Simulation summary

amorphous SiO₂ film surface with an areal OH density of 4.1/nm², reaction O-H* + MoOF4 → O-MoOF3* + HF at a full inhibitor layer of bis(dimethylamino)dimethylsilane (bound by SiMe2(NMe2)2 + H* → SiC4H12N* + C2H7N; 2.1 per nm²), 1.45 nm² cell, gas at 10 Pa
functional: transition-state theory on rev-vdW-DF2//r²SCAN+rVV10
remark: not checked against measurements; one patch of a glass that a learned potential made; the slab has a lower form; with estimated vibrations
Arrhenius activation energy of the surface reaction starting from the adsorbed state at 400 °C: 1.31 eV
lg(k/s⁻¹) for the reaction starting from the adsorbed state, 400 °C: 3.4
base-10 logarithm of the reverse rate coefficient in s⁻¹ at 400 °C: 11.3
decadic logarithm of the reaction probability per incident molecule at 400 °C: -8.0